IrPtSi<sub>2</sub>(100) surface in #31, 7.1-Å-thick slab by LDA => computed E<sub>gap</sub> 0.00 eV
MoAl<sub>5</sub>(10-10) surface in #182, 4.3-Å-thick slab by PBE => E<sub>surf</sub> 1.82 J/m2